pristine α-Al2O3(0001), ordered monolayer of the carboxylic acid C11H5F17O2 (R-COOH → RCOO* + H*, R = 1H,1H,2H,2H-perfluorodecyl, H* on a surface anion); rev-vdW-DF2 (remark: not checked against measurements; a small difference, which magnifies errors; at one density or more, includes a rearrangement of the surface); energy change per molecule added on taking the packing density from 2.56 to 3.41 per nm² (negative if energy is released) -3.1 eV
a-HfO2 (6.7 OH/nm²), inhibitor layer of 3-hexyne (bound by hexyne + H* → C6H11*), 1.19 nm² of surface per supercell; rev-vdW-DF2//r2SCAN+rVV10 (remark: r2SCAN+rVV10 missed its lab check on layers' densities and losses; one patch of a glass that a learned potential made; this layer may not form); reaction energy per added molecule from 0 to 0.8 per nm² -1.77 eV; reaction energy per added molecule from 0.8 to 1.7 per nm² -1.68 eV; reaction energy per added molecule from 1.7 to 2.5 per nm² -1.56 eV; reaction energy per added molecule from 2.5 to 3.3 per nm² -1.08 eV
bare TiN(100), inhibitor layer of acetic acid (bound by AcOH → C2H3O2* + ½ H2), 1.78 nm² cell; RPBE//r2SCAN+rVV10 (remark: r2SCAN+rVV10 missed its lab check on layers' densities and losses); reaction energy per added molecule from 3.9 to 4.5 per nm² -1.25 eV; reaction energy per added molecule from 4.5 to 5 per nm² -1.02 eV; reaction energy per added molecule from 5 to 5.6 per nm² -1.20 eV; reaction energy per added molecule from 5.6 to 6.2 per nm² 2.23 eV
amorphous WO3 with 4.1 OH per nm² (a model of tungsten's native oxide), inhibitor layer of acetic acid (bound by AcOH + OH* → C2H3O2* + H2O), 1.46 nm² cell; ωB97M-V//r2SCAN+rVV10 (remark: r2SCAN+rVV10 missed its lab check on layers' densities and losses; one patch of a glass that a learned potential made); reaction energy per added molecule from 0 to 0.7 per nm² -0.18 eV; reaction energy per added molecule from 0.7 to 1.4 per nm² 0.07 eV; reaction energy per added molecule from 1.4 to 2 per nm² 0.04 eV; reaction energy per added molecule from 2 to 2.7 per nm² 0.12 eV
clean Cu(111), inhibitor layer of ethanethiol (bound by EtSH → C2H5S* + ½ H2), 1.48 nm² of surface per supercell; r2SCAN+rVV10 (remark: this method missed its lab check on layers' densities and losses); reaction energy per added molecule from 4 to 4.7 per nm² -1.37 eV; reaction energy per added molecule from 4.7 to 5.4 per nm² -1.24 eV; reaction energy per added molecule from 5.4 to 6.1 per nm² -1.48 eV; reaction energy per added molecule from 6.1 to 6.7 per nm² 0.50 eV
Cu2O(100) with 5.6 bridging OH per nm² (a model of copper's native oxide), inhibitor layer of butylphosphonic acid (bound by BuPO3H2 + OH* → PC4H10O3* + H2O), 1.43 nm² cell; r2SCAN+rVV10 (remark: this method missed its lab check on layers' densities and losses); reaction energy per added molecule from 4.2 to 4.9 per nm² -0.33 eV; reaction energy per added molecule from 4.9 to 5.6 per nm² -1.27 eV
Mo(110) with a (2×1) array of threefold-coordinated O adatoms at a coverage of 0.5 ML, inhibitor layer of (dimethylamino)trimethylsilane (bound by SiMe3(NMe2) → SiC3H9* + C2H6N*), 1.82 nm² of surface per supercell; rev-vdW-DF2//r2SCAN+rVV10 (remark: r2SCAN+rVV10 missed its lab check on layers' densities and losses; sensitive to the site); reaction energy per added molecule from 0 to 0.6 per nm² -1.95 eV; reaction energy per added molecule from 0.6 to 1.1 per nm² -1.90 eV; reaction energy per added molecule from 1.1 to 1.7 per nm² -0.37 eV
methylated amorphous SiO2 (a model of SiOCH), with 2.8 Si-CH3 and 1.4 OH per nm², inhibitor layer of HCOOH (bound by HCOOH + OH* → CHO2* + H2O), 1.45 nm² cell; ωB97M-V//r2SCAN+rVV10 (remark: r2SCAN+rVV10 missed its lab check on layers' densities and losses; another form might fill its gaps; one patch of a glass that a learned potential made; the full layer is unfavourable at 200 °C and 100 Pa; the slab may have a lower form); reaction energy per added molecule from 0.7 to 1.4 per nm² 0.47 eV
clean W(110), ordered monolayer of the phosphonic acid C10H6F17O3P (R-PO(OH)2 → RPO3H* + ½ H2, R = 1H,1H,2H,2H-perfluorodecyl); r2SCAN+rVV10 on rev-vdW-DF2 geometries (remark: not checked against measurements; a small difference, which magnifies errors); energy change per molecule added on taking the packing density from 2.36 to 2.83 per nm² (negative if energy is released) -2.8 eV; energy change per molecule added on taking the packing density from 2.83 to 3.54 per nm² (negative if energy is released) -3.9 eV
clean Ru(0001), inhibitor layer of acetic acid (bound by AcOH → C2H3O2* + ½ H2), 1.57 nm² of surface per supercell; optB88-vdW//r2SCAN+rVV10 (remark: r2SCAN+rVV10 missed its lab check on layers' densities and losses); reaction energy per added molecule from 0 to 0.6 per nm² -1.44 eV; reaction energy per added molecule from 0.6 to 1.3 per nm² -1.51 eV; reaction energy per added molecule from 1.3 to 2.5 per nm² -1.59 eV; reaction energy per added molecule from 2.5 to 3.2 per nm² -1.54 eV; reaction energy per added molecule from 3.2 to 4.4 per nm² -1.63 eV; reaction energy per added molecule from 4.4 to 5.1 per nm² -1.63 eV
bare Au(111), ordered monolayer of the carboxylic acid C13H26O2 (R-COOH → RCOO* + ½ H2, R = dodecyl); rev-vdW-DF2 (remark: not checked against measurements; without the herringbone reconstruction; a small difference, which magnifies errors); energy change per molecule added on taking the packing density from 3.92 to 4.58 per nm² (negative if energy is released) -0.8 eV; energy change per molecule added on taking the packing density from 4.58 to 5.49 per nm² (negative if energy is released) -1.0 eV
pristine (101) face of TiO2 in the anatase structure, ordered monolayer of the thiol C10H5F17S (R-SH → RS* + H*, R = 1H,1H,2H,2H-perfluorodecyl, H* on a surface anion); rev-vdW-DF2 (remark: not checked against measurements; a small difference, which magnifies errors; at one density or more, protons moved, so the layer isn't quite the equation's product); energy change per molecule added on taking the packing density from 2.07 to 2.58 per nm² (negative if energy is released) -1.7 eV; energy change per molecule added on taking the packing density from 2.58 to 3.45 per nm² (negative if energy is released) -1.1 eV
a-Si3N4 with 4.3 NH2/nm² and 4.3 NH/nm², inhibitor layer of HCOOH (bound by HCOOH + NH2* → CHO2* + NH3), 1.16 nm² of surface per supercell; optB88-vdW//r2SCAN+rVV10 (remark: r2SCAN+rVV10 missed its lab check on layers' densities and losses; one patch of a glass that a learned potential made; the slab has a lower form); reaction energy per added molecule from 0 to 0.9 per nm² -0.75 eV; reaction energy per added molecule from 0.9 to 1.7 per nm² -0.51 eV; reaction energy per added molecule from 1.7 to 2.6 per nm² -0.47 eV; reaction energy per added molecule from 2.6 to 3.4 per nm² -0.39 eV; reaction energy per added molecule from 3.4 to 4.3 per nm² -0.38 eV
clean Co(0001), inhibitor layer of bis(dimethylamino)dimethylsilane (bound by SiMe2(NMe2)2 → SiC6H17N2* + ½ H2), 1.47 nm² of surface per supercell; r2SCAN+rVV10 (remark: this method missed its lab check on layers' densities and losses; another form might fill its gaps); reaction energy per added molecule from 0 to 0.7 per nm² -1.20 eV; reaction energy per added molecule from 0.7 to 1.4 per nm² -0.60 eV
clean monoclinic ZrO2(-111), ordered monolayer of the thiol C12H10S (R-SH → RS* + H*, R = biphenyl-4-yl, H* on a surface anion); rev-vdW-DF2 (remark: not checked against measurements; a small difference, which magnifies errors; at one density or more, protons moved, so the layer isn't quite the equation's product); energy change per molecule added on taking the packing density from 2.25 to 4.51 per nm² (negative if energy is released) -1.0 eV